Simulation summary

* WSi2 on AlGaSb2(110): r2SCAN with HSE06 band edges (remark: this method failed a lab check: a barrier's change between two contacts on one III–V crystal; this method failed a lab check: a barrier's change between two nitrides or other such compounds on Si or Ge) electron barrier 0.32 eV, hole barrier 0.53 eV
* rock salt-type KBr(110) covered by La(111): r2SCAN+rVV10 with HSE06 band edges electron barrier 1.14 eV